Simulation summary

Crystal & System & Theory & Remark & Binding energy (positive if bound) relative to interstitial H 8.5 Å into the Si (Fermi level at the VBM of Si) [eV] & Binding energy (positive if bound) relative to interstitial H 8.5 Å into the Si (Fermi level at mid-gap of Si) [eV] & Binding energy (positive if bound) relative to interstitial H 8.5 Å into the Si (Fermi level at the CBM of Si) [eV] \\
\hline
Si-site N complexed with H in the vicinity of the Si(001)–Si$_3$N$_4$ interface & at a depth of 9.0 Å in the Si from interface 2 & HSE06 & one site in one model; the passivant doesn't stay bonded at the defect; not checked against measurements & 1.36 & 2.04 & 1.82 \\